At the PBEsol level, a Sb-on-Mg substitution (Sb_Mg) in beta-magnesium silicide (sublattice concentration 1/32) shows a lattice parameter along the a axis of 6.338 Å, a mean dopant–neighbour distance over the 4 closest atoms of 2.780 Å and a relative variation of the volume per atom of 0.598 %.